DFT results

monoclinic Ag₃VO₄, -2.25% biaxial strain in the (001) plane, other dimensions held / GGA-PBEsol / harmonic average of the effective mass of holes over crystal directions 1.035 m0 / E(ε) − E(0) 6.492 meV atom⁻¹ / half-trace of the in-plane stress tensor (compression negative) -3.595 GPa
NaLaHf₂O₆ (space group I-42m, no. 121), -2% biaxial strain in the (110) plane / GGA-PBE / harmonic average of the effective mass of holes over crystal directions 1.158 m0 / E(ε) − E(0) 13.25 meV atom⁻¹ / half-trace of the in-plane stress tensor (compression negative) -7.894 GPa
ordered In₀.₅Ga₀.₅Se (space group R3m, no. 160) / LDA (remark: doubtful: the gap is so narrow that the bands may be inverted) / harmonic average of the effective mass of holes over crystal directions 0.087 m0
ordered W₀.₂Mo₀.₈S₂ (space group Cm, no. 8), +1% biaxial strain in the (100) plane / GFN1-xTB (tight binding) / harmonic average of the effective mass of holes over crystal directions 0.893 m0 / E(ε) − E(0) 1.214 meV atom⁻¹ / half-trace of the in-plane stress tensor (compression negative) 1.100 GPa
Ga₂AlSbAs₂ (space group Cm, no. 8) / GGA-PBEsol / harmonic average of the effective mass of holes over crystal directions 0.097 m0
beta-cristobalite SiO₂ (space group Fd-3m, no. 227), +3.6% uniaxial strain along [001], other dimensions held / r²SCAN (remark: doubtful) / harmonic average of the effective mass of holes over crystal directions 1.417 m0
ordered Sn₀.₅Si₀.₅O₂ (space group P2₁/c, no. 14) / GGA-PBEsol (remark: doubtful) / harmonic average of the effective mass of holes over crystal directions 2.039 m0
CsPbI₃ (space group Pm-3m, no. 221), on the lattice of CsPbBr3 / GGA-PBEsol / harmonic average of the effective mass of holes over crystal directions 0.033 m0 / G_Hill 12.28 GPa / Young's modulus E in the Hill approximation 33.31 GPa / c11 92.63 GPa / c12 11.48 GPa
ordered Sb₂Se₁.₅Te₁.₅ (space group Pmn2₁, no. 31), -1% biaxial strain in the (010) plane / LDA (remark: doubtful: the gap is so narrow that the bands may be inverted) / harmonic average of the effective mass of holes over crystal directions 0.797 m0
La₃Ti₂N₃O₄ (space group I-4m2, no. 119), -0.5% uniaxial strain along [001] / GGA-PBEsol / harmonic average of the effective mass of holes over crystal directions 0.554 m0 / E(ε) − E(0) 0.244 meV atom⁻¹ / longitudinal stress in uniaxial tension (+) or compression (−) -1.083 GPa
ZrSi₇C₈ (space group P3m1, no. 156) / GGA-PBE / harmonic average of the effective mass of holes over crystal directions 0.321 m0
SnSiGeO₆ (space group P1, no. 1), +2.4% biaxial strain in the (010) plane / GGA-PBEsol (remark: doubtful) / harmonic average of the effective mass of holes over crystal directions 5.234 m0
InBN₂ (space group P3m1, no. 156) / SCAN / harmonic average of the effective mass of holes over crystal directions 0.423 m0
trigonal Se (space group P3₂21, no. 154) / GLLB-SC / harmonic average of the effective mass of holes over crystal directions 0.411 m0 [measured: hole mass 1.4 m_e (trigonal, density-of-states)]
Bi₃InS₃Se₃ (space group R3m, no. 160), +1% biaxial strain in the (001) plane / LDA / harmonic average of the effective mass of holes over crystal directions 0.672 m0
InScAl₄N₆ (space group Cm, no. 8) / GGA-PBE / harmonic average of the effective mass of holes over crystal directions 1.305 m0